Relaxed structures from a DFT study of these cases:
- an O vacancy with added 2 H near the interface of amorphous SiO2 on amorphous InGaZnO4 (model 2)
- an O vacancy near the interface of amorphous SiO2 on amorphous InGaZnO4 (model 2)

They can include metastable forms and reference structures, such as a clean host or a free molecule. Learned potentials proposed many of the starting structures, and made any amorphous part.

A periodic cell (Ga20In20O149Si35Zn20, charge +2), relaxed in r2SCAN:
244
Lattice="11 0 0 0 11 0 0 0 26.7144" pbc="T T T"
O 7.011 1.6 0.226
In 0.029 9.126 0.153
O 3.511 9.085 0.153
Zn 9.057 1.251 0.287
In 8.587 6.062 0.358
O 7.36 4.147 0.48
Zn 10.689 3.648 0.576
O 6.677 6.919 0.748
O 6.912 9.541 0.66
Zn 5.945 0.216 0.933
O 9.748 10.612 1.023
Ga 2.58 10.582 1.126
Zn 2.644 7.585 1.239
O 9.661 7.842 1.273
Zn 2.339 2.623 1.736
O 3.947 6.275 1.684
O 4.29 0.069 1.759
O 9.547 2.512 1.791
O 1.448 9.236 1.817
O 1.004 4.136 1.956
O 1.665 0.903 2.161
O 9.185 5.374 2.22
In 8.408 9.34 2.293
Zn 10.59 0.791 2.482
Zn 10.674 6.738 2.539
In 7.9 3.502 2.622
In 5.69 6.699 2.631
O 3.544 3.391 2.943
O 1.5 6.913 2.939
In 2.833 5.296 3.213
O 6.615 2.061 3.37
O 7.469 7.685 3.424
Ga 4.611 10.305 3.449
O 8.964 10.896 3.546
O 6.759 5.114 3.645
O 6.435 10.235 3.647
Ga 1.683 8.657 3.666
O 3.581 8.794 3.672
In 0.041 3.676 3.756
Zn 4.817 2.448 4.008
Ga 8.472 6.022 3.957
O 0.176 1.706 4.223
Zn 1.944 0.901 4.302
O 9.147 4.13 4.446
O 4.441 6.296 4.418
O 3.904 0.661 4.474
Ga 7.374 0.738 4.458
O 10.037 6.847 4.495
O 0.955 10.077 4.622
O 1.535 4.69 5.046
Zn 6.922 8.727 5.107
Zn 10.107 0.144 5.165
Ga 5.719 5.17 5.356
O 1.822 7.818 5.535
Ga 3.743 7.761 5.468
O 4.55 3.684 5.573
O 8.671 1.406 5.658
O 5.078 9.054 5.918
Ga 2.752 3.656 6.118
O 6.699 6.763 6.078
O 8.349 9.608 6.075
O 6.22 0.981 6.196
O 2.355 1.834 6.237
In 0.251 6.38 6.168
O 7.034 4.254 6.411
In 4.338 0.105 6.502
In 9.07 3.298 6.455
Ga 1.11 9.522 6.47
O 0.006 0.008 6.931
O 4.033 6.699 7.02
O 9.554 5.353 7.119
O 2.736 9.894 7.231
Zn 7.911 0.428 7.296
Zn 6.187 2.701 7.276
Ga 7.742 5.823 7.325
Ga 0.908 1.523 7.412
O 10.928 3.072 7.44
O 10.89 8.347 7.431
Zn 5.624 7.788 7.468
Ga 9.064 8.863 7.565
O 2.811 4.148 7.877
O 8.062 2.304 8.135
O 1.093 6.123 8.185
Ga 3.003 5.99 8.35
O 8.2 7.439 8.352
O 4.449 0.645 8.56
Zn 0.113 4.499 8.759
O 8.399 10.153 8.768
Zn 3.367 2.542 8.851
O 5.413 3.081 8.994
O 5.445 8.778 9.021
O 1.706 1.45 9.068
O 7.199 5.269 9.063
Ga 0.682 7.839 9.228
In 3.562 9.738 9.156
O 2.6 7.769 9.528
Ga 8.621 2.72 9.82
O 4.171 5.759 9.805
Ga 8.73 6.187 9.809
Ga 5.665 4.661 9.913
O 0.53 9.596 10.016
Zn 9.856 10.585 10.011
O 9.982 1.521 10.149
O 9.504 4.403 10.155
O 10.344 7.084 10.227
In 7.057 8.954 10.278
In 5.281 1.351 10.422
Ga 0.719 1.99 10.496
O 3.693 2.651 10.835
O 1.049 3.829 10.781
O 3.507 10.615 11.04
O 7.366 2.17 11.092
Ga 3.702 7.089 11.117
O 7.891 7.128 11.175
O 6.115 10.63 11.293
O 8.754 9.744 11.507
Ga 2.744 3.929 11.64
O 5.901 4.744 11.746
In 1.587 10.118 11.735
O 5.312 7.868 11.834
Zn 10.586 4.688 11.902
O 0.923 1.104 12.078
O 2.975 5.697 12.225
In 9.661 7.948 12.245
O 2.721 8.275 12.265
In 7.666 0.413 12.404
Zn 6.911 3.389 12.669
In 4.427 9.653 12.714
In 6.675 6.422 12.758
O 10.781 6.304 12.856
Zn 1.464 7.07 13.159
O 0.322 9.046 13.303
O 2.568 3.427 13.412
O 6.192 1.81 13.459
O 8.06 4.748 13.537
O 10.339 3.488 13.595
O 9.014 0.744 13.829
O 8.148 7.579 13.825
O 2.458 10.484 13.79
In 0.93 2.103 13.861
In 3.436 5.088 14.25
O 5.612 10.439 14.185
O 5.242 6.241 14.406
Si 1.158 9.849 14.48
Si 9.166 4.104 14.558
Si 5.619 0.961 14.727
O 0.181 0.061 14.985
O 2.162 6.508 15.113
Si 9.542 10.981 15.116
O 4.159 1.51 15.193
Si 8.151 8.119 15.344
O 8.95 9.506 15.31
O 8.301 3.019 15.404
O 1.616 2.435 15.716
Si 5.288 7.216 15.731
O 4.021 8.224 15.738
O 9.831 5.012 15.768
O 6.598 8.118 15.829
O 1.442 8.931 15.778
O 6.604 1.128 16.023
Si 3.146 2.359 16.093
O 3.845 3.939 16.135
Si 2.499 7.764 16.096
Si 7.995 1.833 16.446
O 9.207 0.775 16.478
O 8.886 7.272 16.503
O 5.1 6.161 16.959
Si 9.312 5.837 17.054
Si 4.618 4.689 17.394
O 3.139 1.836 17.621
O 2.442 7.509 17.696
O 8.108 5.085 17.831
O 5.847 3.796 17.871
O 7.988 2.408 17.959
O 10.385 6.154 18.262
O 0.744 0.585 18.443
Si 7.357 3.792 18.44
O 3.582 4.796 18.612
Si 2.006 1.633 18.736
O 1.354 3.041 19.218
Si 2.492 7.879 19.262
O 9.945 9.51 19.45
O 2.956 9.38 19.61
Si 10.878 10.899 19.636
Si 10.873 6.408 19.752
O 1.001 7.53 19.847
O 2.892 1.014 19.948
O 7.394 3.827 20.059
Si 3.77 5.365 20.116
O 3.493 6.941 20.089
O 9.871 0.965 20.35
O 0.18 5.022 20.504
Si 1.304 3.825 20.625
O 5.268 5.241 20.642
Si 2.564 10.592 20.622
Si 9.313 8.917 20.83
O 0.964 10.481 20.768
O 9.673 7.159 20.85
O 2.703 4.546 21.009
O 7.719 8.928 21.124
Si 6.567 4.538 21.242
Si 9.385 0.544 21.843
O 0.974 2.755 21.774
O 7.527 5.735 21.82
O 7.767 0.468 21.942
O 9.832 9.932 22.006
O 3.193 10.608 22.083
O 6.072 3.49 22.348
Si 8.925 6.329 22.279
O 5.606 9.899 22.325
Si 7.192 9.981 22.311
O 10.006 1.508 22.959
O 9.755 5.195 23.026
Si 4.444 10.748 23.069
Si 0.417 2.279 23.202
O 8.98 7.585 23.224
O 5.034 1.236 23.319
Si 5.428 2.771 23.635
O 7.724 9.685 23.826
O 1.382 1.319 24.075
O 0.296 3.567 24.15
O 4.043 3.455 24.182
O 0.891 6.101 24.243
Si 10.691 5.026 24.359
Si 8.831 8.664 24.431
O 3.999 10.104 24.474
O 3.096 7.534 24.717
O 6.559 2.977 24.791
O 10.183 9.225 24.992
Si 2.02 6.487 25.35
O 5.509 8.242 25.411
Si 3.965 8.753 25.366
O 8.046 7.797 25.612
Si 1.252 1.378 25.706
Si 3.523 3.651 25.709
O 9.976 5.031 25.836
O 2.778 5.086 25.817
O 10.832 1.959 26.226
O 2.441 2.483 26.236
O 1.563 10.905 26.284
Si 6.439 3.067 26.416
Si 6.687 8.205 26.479
O 1.263 7.208 26.581
O 4.828 3.366 26.671

A periodic cell (Ga20In20O149Si35Zn20, charge -2), relaxed in r2SCAN:
244
Lattice="11 0 0 0 11 0 0 0 26.7144" pbc="T T T"
O 6.934 1.356 0.063
In 0.01 9.033 0.056
O 3.492 9.053 0.12
Zn 8.967 1.09 0.154
O 7.136 3.9 0.419
Zn 10.662 3.457 0.617
O 6.704 6.934 0.675
O 6.788 9.531 1.026
O 9.745 10.536 0.96
Ga 2.556 10.538 1.089
Zn 2.652 7.576 1.251
O 9.816 7.835 1.317
Zn 6.084 0.343 1.483
O 9.429 2.346 1.676
Zn 2.278 2.573 1.75
O 3.96 6.25 1.655
O 4.223 0.023 1.813
O 1.452 9.189 1.792
O 8.956 5.317 1.924
O 0.932 4.069 2.009
O 1.584 0.857 2.104
Zn 10.703 6.413 2.221
In 8.552 9.182 2.28
Zn 10.508 0.75 2.411
In 7.845 3.428 2.505
In 5.721 6.675 2.552
O 3.569 3.363 2.846
O 1.466 6.815 2.883
O 6.53 1.851 3.131
In 2.854 5.263 3.189
O 7.461 7.623 3.443
Ga 4.476 10.222 3.484
O 8.885 10.82 3.518
O 6.699 5.036 3.586
Ga 1.55 8.562 3.616
Ga 8.474 5.951 3.727
O 3.461 8.722 3.704
O 6.291 10.185 3.749
In 0.06 3.662 3.87
Zn 4.764 2.369 3.952
Zn 1.855 0.811 4.233
O 0.116 1.649 4.189
O 9.064 4.037 4.308
O 10.077 6.637 4.325
Ga 7.303 0.648 4.42
O 4.422 6.271 4.407
O 3.792 0.632 4.47
O 0.848 10.011 4.588
Zn 10.045 0.124 5.124
O 1.583 4.657 5.063
Zn 6.84 8.659 5.106
Ga 5.713 5.144 5.294
Ga 3.669 7.718 5.448
O 4.559 3.619 5.529
O 1.738 7.789 5.519
O 8.575 1.369 5.602
O 4.976 9.031 5.946
Ga 2.774 3.612 6.125
In 0.214 6.341 6.089
O 6.6 6.75 6.125
O 8.252 9.585 6.087
O 6.128 0.989 6.181
O 2.331 1.801 6.278
In 8.983 3.272 6.37
O 6.999 4.242 6.402
Ga 1.038 9.493 6.446
In 4.24 0.107 6.5
O 10.939 10.997 6.909
O 3.922 6.701 7.035
O 9.501 5.325 7.102
Zn 7.816 0.408 7.263
Zn 6.107 2.7 7.259
Ga 7.685 5.818 7.327
O 2.635 9.898 7.253
Ga 0.853 1.504 7.408
O 10.851 3.042 7.364
O 10.827 8.333 7.434
Zn 5.512 7.778 7.488
Ga 9.01 8.857 7.564
O 2.818 4.119 7.882
O 8.017 2.284 8.107
O 1.036 6.108 8.187
Ga 2.937 5.952 8.369
O 8.167 7.426 8.368
O 4.381 0.639 8.575
Zn 10.914 4.542 8.605
O 8.348 10.158 8.771
Zn 3.315 2.513 8.87
O 5.392 3.07 9.012
O 1.618 1.47 9.091
O 7.161 5.263 9.083
O 5.379 8.76 9.065
Ga 0.638 7.828 9.219
In 3.489 9.733 9.166
O 2.55 7.755 9.567
Ga 8.574 2.728 9.787
O 4.13 5.754 9.828
Ga 8.686 6.202 9.823
Ga 5.624 4.654 9.932
O 0.51 9.598 10.024
Zn 9.843 10.592 9.971
O 9.475 4.41 10.145
O 9.926 1.53 10.181
O 10.306 7.096 10.252
In 7.029 8.984 10.277
In 5.241 1.334 10.429
Ga 0.658 2.027 10.534
O 3.664 2.661 10.854
O 1.022 3.826 10.904
O 7.349 2.197 11.106
Ga 3.674 7.12 11.125
O 3.489 10.636 11.064
O 7.869 7.155 11.201
O 6.106 10.639 11.36
O 8.758 9.778 11.512
Ga 2.735 3.949 11.668
O 5.881 4.768 11.779
In 1.56 10.147 11.751
Zn 10.562 4.716 11.912
O 5.278 7.874 11.89
O 0.873 1.123 12.118
In 9.657 7.983 12.245
O 2.955 5.729 12.251
O 2.696 8.316 12.301
In 7.712 0.461 12.389
Zn 6.908 3.415 12.674
In 4.428 9.693 12.742
In 6.678 6.45 12.783
O 10.757 6.328 12.883
Zn 1.452 7.078 13.156
O 0.292 9.1 13.345
O 6.252 1.837 13.521
O 2.635 3.447 13.454
O 8.058 4.75 13.593
O 10.331 3.476 13.651
O 2.42 10.561 13.831
O 8.951 0.731 13.931
In 0.982 2.14 13.896
O 8.162 7.625 13.867
In 3.494 5.133 14.252
O 5.553 10.49 14.272
O 5.301 6.268 14.463
Si 1.131 9.899 14.513
Si 9.171 4.114 14.613
Si 5.64 1.013 14.781
O 0.163 0.102 15.07
O 2.174 6.534 15.09
Si 9.524 0.008 15.215
O 4.195 1.625 15.226
Si 8.169 8.138 15.395
O 8.997 9.509 15.438
O 8.314 3.071 15.528
O 4.029 8.27 15.681
O 1.665 2.532 15.756
O 9.871 5.041 15.781
Si 5.313 7.288 15.752
O 1.446 8.955 15.791
O 6.607 8.211 15.854
O 6.594 1.186 16.11
Si 3.199 2.48 16.134
Si 2.516 7.788 16.064
O 3.91 4.051 16.205
O 9.181 0.812 16.575
Si 7.979 1.889 16.567
O 8.827 7.232 16.552
O 5.134 6.281 17.018
Si 9.423 5.854 17.105
Si 4.692 4.799 17.468
O 2.528 7.486 17.646
O 3.22 1.979 17.664
O 5.965 3.961 17.924
O 8.321 5.074 18.004
O 7.961 2.443 18.097
O 10.607 6.218 18.156
O 0.777 0.821 18.375
Si 7.432 3.875 18.606
O 3.703 4.862 18.722
Si 2.053 1.805 18.755
O 1.444 3.228 19.229
Si 2.584 7.928 19.195
O 9.897 9.783 19.209
O 2.99 9.477 19.403
Si 10.871 0.077 19.511
Si 10.881 6.564 19.72
O 1.151 7.551 19.822
O 2.909 1.104 19.946
O 3.665 7.086 20.039
O 7.381 3.976 20.227
Si 3.83 5.497 20.212
O 9.921 1.155 20.284
O 9.704 7.443 20.433
O 0.143 5.154 20.5
Si 2.569 10.623 20.481
Si 1.288 4.002 20.644
Si 9.31 9.012 20.561
O 0.971 10.539 20.587
O 5.273 5.334 20.867
O 7.716 9.062 20.92
O 2.666 4.766 21.056
Si 6.461 4.446 21.489
Si 9.383 0.619 21.729
O 1.008 2.832 21.725
O 7.76 0.555 21.811
O 9.834 10.015 21.779
O 3.217 10.463 21.918
O 5.76 3.159 22.171
Si 7.255 10.026 22.18
O 5.668 9.851 22.29
O 7.22 5.315 22.61
O 10.013 1.562 22.87
Si 4.397 10.552 22.995
Si 0.467 2.249 23.131
O 4.858 1.04 23.398
O 9.62 5.015 23.47
O 8.647 7.391 23.458
Si 5.242 2.584 23.576
O 7.896 9.794 23.653
Si 8.245 5.844 23.776
O 1.341 1.164 23.969
O 3.886 3.317 24.13
O 0.52 3.484 24.144
O 0.996 5.994 24.259
O 3.834 9.826 24.299
Si 8.849 8.707 24.407
Si 10.84 4.883 24.512
O 6.419 2.841 24.677
O 3.303 7.283 24.829
O 10.333 9.119 24.793
Si 2.098 6.35 25.401
Si 4.014 8.647 25.381
O 5.613 8.417 25.471
Si 1.149 1.223 25.608
Si 3.403 3.454 25.677
O 8.142 8.359 25.831
O 2.763 4.915 25.903
O 10.307 4.862 26.045
O 10.715 1.793 26.085
O 2.297 2.333 26.184
O 1.515 10.784 26.23
Si 6.303 2.792 26.311
In 8.238 5.662 26.522
O 4.699 3.044 26.594
O 1.326 7.136 26.572
Si 6.735 8.365 26.62
